Within N12, MgAlY6C2 in P4/mmm (1 + 1 superlattice) is found to have a near-Fermi-level density of states (DOS, window half-width ≈ 0.4 eV) of 0.750 states/eV per atom. Within MACE-MPA-0 (machine-learned potential), CrMoB in P4/mbm (1 + 1 superlattice) is found to have a VRH shear modulus G of 150.6 GPa, a Young's modulus (Voigt–Reuss–Hill average) of 377.8 GPa, a Poisson's ratio (Voigt–Reuss–Hill average) of 0.254, a polycrystalline longitudinal sound velocity of 7.479 km s⁻¹, a shear sound speed (polycrystalline) of 4.293 km s⁻¹ and a Θ<sub>D</sub> (elastic) of 643.2 K. Within GAM, ScInN<sub>2</sub> in Cmmm (1 + 1 superlattice) is found to have a V/N of 16.3 Å³ per atom. Within HSE06 hybrid DFT, Ga<sub>2</sub>B<sub>2</sub>P<sub>3</sub>Sb in P3m1 (remark: doubtful: it includes the strain energy of another functional's geometry) is found to have a ΔE<sub>f</sub> of -0.03 eV/atom. Within DFT (PBEsol), PtAuIn<sub>3</sub> in P2/c (2 + 2 superlattice) is found to have a ΔE<sub>f</sub> of -0.31 eV/atom. BaCdSb2 in P4/nmm was studied in LC-ωPBE, where its V/N equals 31.3 Å³ per atom. HfRh<sub>2</sub>AsP in P-3m1 (2 + 2 superlattice) was studied in PET-OMat-S (machine-learned potential), where its B<sub>0</sub> equals 160 GPa. Within HSE06 hybrid DFT, PbSnTeSe in Pc (2 + 2 superlattice) is found to have a V/N of 32.3 Å³ per atom. Experimentally, VSi2 (P6222) has a band gap of 0 eV (a metal, no gap). VSi<sub>2</sub> in I4/mmm was studied in LAK, where its calculated energy band gap equals 0.00 eV. Within r2SCAN meta-GGA, NbMoAs<sub>4</sub> in P2/m (1 + 1 superlattice) is found to have a ΔE<sub>f</sub> of -0.44 eV/atom. Within DFT (PBEsol), Sc<sub>4</sub>AuCu<sub>2</sub>Cd in R-3m is found to have a ΔE<sub>f</sub> of -0.40 eV/atom. Within vdW-DF, TaNi<sub>3</sub>Al<sub>2</sub> in P4/mmm is found to have a near-Fermi-level density of states (DOS, window half-width ≈ 0.4 eV) of 0.652 states/eV per atom.